Calculated properties

| formula | symmetry | theory | bulk modulus [GPa] |
|---|---|---|---|
| Al6RhRu5 | P4/mmm | DFT-PBEsol | 219 |
| AcAs4CsKLaLi4 | Cm | DFT-r2SCAN | 31 |
| Ag5Ca | F-43m | MACE-MPA-0 (machine-learned potential) | 60 |
| Lu3Ni4Sb4Y | P-43m | DFT-PBEsol | 106 |
| Mg3Se4Sn | Cmmm | DFT-PBEsol | 62 |
| As3Ga3InN | Pmm2 | PET-OMat-S (machine-learned potential) | 69 |
| O9Sc4Sr3 | R-3 | DFT-PBEsol | 137 |
| La2HfZrGe2 | Immm | DFT-HSE06 | 69 |
| B3N2P | I-4m2 | DFT-PBEsol | 274 |
| Al3Pt2Sc | P6/mmm | DFT-PBEsol | 145 |
| Co2LaMgP2 | P-3m1 | DFT-HSE06 | 128 |
| LaAgCu4 | F-43m | DFT-HSE06 | 88 |
| ordered In0.2Ga0.8As | R3m | DFT-PBEsol | 65 |
| AgGaPd2 | I4/mmm | PET-OMat-S (machine-learned potential) | 134 |
| Cu3S2SeTaTe | Cm | PET-OMat-S (machine-learned potential) | 36 |
| Hg2SSe4TeZn4 | C2 | HISS | 62 |